Calculated properties

When H interstitial in amorphous InGaZnO₄ (cooling rate 3 K/ps) (168-atom sample no. 6, Fermi level at the conduction band minimum, against ½H2) is calculated with r²SCAN (remark: a learned potential made the glass; the activation energy is too high, to judge by measurements), the formation plus migration energy for long-range diffusion, from the lowest-energy site, charge state +1 is 0.21 eV.
We ran HSE on oxygen vacancy in amorphous indium–gallium–zinc oxide (In:Ga:Zn atomic ratio 4:2:3) (168-atom sample no. 3, Fermi level at the conduction band minimum, against ½O2) (remark: a learned potential made the glass; not checked against measurements; corrected for the glass's own relaxation) and found that its formation plus migration energy for long-range diffusion, from the lowest-energy site, charge state +2 is 3.27 eV.
We ran HSE06 (relaxed in HSE06) on a-In-Ga-Zn-O (In:Ga:Zn = 5:1:6) containing an H_i defect (162-atom sample no. 3, Fermi level at the conduction band minimum, against ½H2) (remark: a learned potential made the glass; the activation energy is too high, to judge by measurements) and found that its formation plus migration energy for long-range diffusion, from the lowest-energy site, charge state +1 is -0.07 eV.